Task: estimate the HISS result for O vacancy with 2 added F atoms near the amorphous SiO$_2$/amorphous InGaZnO$_4$ interface (0.3 Å from interface 1 on the amorphous SiO$_2$ side) (remark: one site in one model; its depth differs with its charge; not checked against measurements).
Answer: total binding energy with respect to 2 isolated F atoms (positive = stable), with the charge state held at 0 10.04 eV and E$_{bind}$(2 F) referenced to free atoms, positive for binding, at E$_F$ = E$_C$ of a-InGaZnO$_4$ 10.04 eV

Task: estimate the PBEsol on rescaled r2SCAN geometries result for an isolated [0001] wire in vacuum, 1.24 nm in diameter, of Pd$_2$Si (P$\bar{6}$2m) (30-atom Pd$_{20}$Si$_{10}$ repeat unit).
Answer: N(E$_F$) 0.251 states/(eV atom)

Task: estimate the r2SCAN molecular dynamics result for a primary B recoil in BN (F$\bar{4}$3m) (PKA coordinated by 4 N, 184-atom supercell, 0 K, recoil about 3° off [100] and 53° from the direction to a bonded neighbor, impact parameter 0.2 Å with the B atom 3.6 Å ahead, single trajectory, PKA energy 35.7 eV).
Answer: primary knock-on atom (PKA) kinetic energy E$_k$ at a simulation time of 2.23 fs 31.41 eV, primary knock-on atom (PKA) kinetic energy E$_k$ at a simulation time of 3.14 fs 28.68 eV, primary knock-on atom (PKA) kinetic energy E$_k$ at a simulation time of 4.56 fs 25.63 eV, primary knock-on atom (PKA) kinetic energy E$_k$ at a simulation time of 7.15 fs 22.50 eV, primary knock-on atom (PKA) kinetic energy E$_k$ at a simulation time of 10.5 fs 15.36 eV and primary knock-on atom (PKA) kinetic energy E$_k$ at a simulation time of 15.46 fs 1.19 eV

Task: estimate the r2SCAN+rVV10 result for the band of the umbrella of CH3 bonded to Si (3 modes per cell) at the reacting site after the step O-H* + SiMe3(NMe2) → O-SiMe3* + HNMe2 on alpha-quartz SiO$_2$(10$\bar{1}$0) carrying 7.6 vicinal silanols per square nanometre (cell area 1.3 nm²) (remark: such values missed their lab check in r2SCAN+rVV10; the product may have lower forms).
Answer: intensity-weighted harmonic frequency ΣI_iω_i/ΣI_i 1270 cm-1 and harmonic freq. (deuterated, H → D) 1013 cm-1